Simulation summary

Ti2Fe2Os2AlSb (No. 115), (100) facet, treated as non-magnetic | r²SCAN (remark: may be polar) | surface energy γ 2.5 J/m²
Zr10C5As6 (No. 166), (0001) facet | r²SCAN | surface energy γ 0.3 J/m²
Zr16O7N17 (No. 1), (-311) facet | r²SCAN | surface energy γ 1.4 J/m²
Li3La2As3 (No. 193), (11-22) facet | r²SCAN+rVV10 | surface energy γ 0.9 J/m²
La2Lu10Mg9Ga4Ge5Ta2O48 (No. 82), (101) facet | r²SCAN (remark: may be polar) | surface energy γ 1.7 J/m²
Nb6O (No. 12), (131) facet | GGA-PBEsol | surface energy γ 2.3 J/m²
Cs2SiF6 (No. 225), (111) facet | r²SCAN | surface energy γ 0.1 J/m²
InAlI3 (No. 14), (010) facet | r²SCAN | surface energy γ 0.1 J/m²
η-Nb3Ni2Si, (111) facet, treated as non-magnetic | r²SCAN | surface energy γ 2.6 J/m²
RuOsTe4 (No. 18), (110) facet | r²SCAN+rVV10 | surface energy γ 1.4 J/m²
Be4Sb2Te3 (No. 141), (101) facet | r²SCAN+rVV10 | surface energy γ 0.7 J/m²
Tl2CS3 (No. 15), (311) facet | r²SCAN+rVV10 | surface energy γ 0.3 J/m²